DFT results

monoclinic AlAs5GaIn2Sb (Cm), +3% [001] uniaxial strain | SevenNet-0 (machine-learned potential) | volume 28.0 Å³ per atom
tetragonal intermetallic WIr2Cu (I4/mmm) | PET-OMat-S (machine-learned potential) | lowest optical phonon at the zone centre (negative if imaginary) 119.0 cm⁻¹